Simulation summary

r2SCAN meta-GGA run on NSn2Ti6 (space group Fm-3m) finished: EFG asymmetry parameter η at the N site = 0.00, abs(C_Q) for N = 0.111 MHz, highest-frequency N NQR line = 0.083 MHz
r2SCAN meta-GGA run on AlHo2 (space group Pnma) finished: reflectance at 450 nm = 48 %, reflectance at 550 nm = 52 %, reflectance at 633 nm = 52 %, reflectance at 650 nm = 53 %
r2SCAN meta-GGA run on Ge2InLiO6 (space group C2/c) finished: electron effective mass along a direction 3° from [100] = 0.34 m₀, electron effective mass along b = 0.36 m₀, m_e* (3° from c*) = 0.38 m₀
r2SCAN meta-GGA run on IrNb4Rh3 (space group Pmmm) finished: ħω_p = 6.95 eV, Fermi velocity v_F (rms) = 6.13 ×10⁵ m/s, figure of merit ρ_0λ = 6.65 ×10⁻¹⁶ Ω m², lowest plasma frequency ω_p = 6.17 eV, ω_p,max = 7.32 eV, electrical resistivity times electron mean free path (ρ·λ) for transport along the best axis = 6.03 ×10⁻¹⁶ Ω m²